| Compound | Symmetry | Theory | Result |
|---|---|---|---|
| ScZn2In | Cmcm | r²SCAN | ΔE_f -0.33 eV per atom |
| Rb2LiCeI6 | Fm-3m | r2SCAN+U | shortest Li–I distance 2.96 Å; shortest Ce–I distance 3.11 Å; shortest Rb–I distance 4.29 Å |